{"formula": "LaRuAsO", "sg": "P4/nmm", "xc": "DFT-PBEsol", "computed band gap [eV]": 0.00}